| Formula | Space group | Case | Functional | Density of states within about 0.4 eV of the Fermi energy [states/eV per atom] |
|---|---|---|---|---|
| TaNb6C3N4 | Cm | neutral B interstitial, 42-atom cell | BEEF-vdW | 0.375 |